The reaction B(C2H5)3(g) → B(C2H5)2* + C2H5* (dissociative adsorption; B(C2H5)2 goes to the N atom and C2H5 to the In atom) at two bonded surface atoms (bare In and bare N) on clean InN(10-10) (1.61 nm² cell) was studied in r²SCAN+rVV10, where its transition-state interatomic distance of the B–N bond made in the reaction equals 1.61 angstrom, its transition-state interatomic distance of the C–In bond made in the reaction equals 2.40 angstrom, its d(B–C) at the TS (bond cleaved) equals 1.92 angstrom and its ν<sub>i</sub>(TS), lower bound equals 185 1/cm.